Σ3 (111)[1-10] symmetric tilt CSL boundary in CsCl-type RhAl with Rh substituted by Ag, substituting on the most compressed Rh site, one solute atom per 0.61 nm²
functional: r²SCAN
remark: not checked against measurements
segregation energy from a substitutional site in bulk RhAl (negative if bound): -0.94 eV